DFT results

Calculations on Zn at the Ge position (Zn_Ge) in orthorhombic TiGeSi (space group F222) (1 in 12) with r2SCAN+D3(BJ)-ATM yield an average DOS within approximately ±0.4 eV of the Fermi level of 0.390 states/eV per atom.